DFT-r2SCAN run on BiSnF7 (space group P21/c) finished: energy separation between the two highest valence bands = 0.19 eV
r2SCAN+rVV10 run on PN4H8I (space group P4/nbm) finished: energy separation between the two highest valence bands = 0.00 eV